DFT results

In<sub>4</sub>P<sub>3</sub>As (#160) was studied in r2SCAN, where its volume equals 26 Å³ per atom.
Within r2SCAN, a B<sub>N</sub> center (next to 4 Al) in WMoAl<sub>2</sub>N<sub>4</sub> (#156) (1 in every 16 substituted) is found to have a lattice constant a of 3.040 Å, a lattice constant c of 11.38 Å, a mean distance from the doped site to its 4 nearest neighbours of 1.993 Å and a change in volume per atom of 2.313 %.
Al substituting for Pt (4-fold site) in Ba2Pt3CuGe4 (C222) (1 in 9) was studied in optB88-vdW, where its density of states within about 0.4 eV of the Fermi level equals 0.484 states/eV per atom.
CuHg<sub>2</sub>GaSe<sub>4</sub> (#82) was studied in r2SCAN, where its calculated gap between filled and empty levels equals 0.000 eV.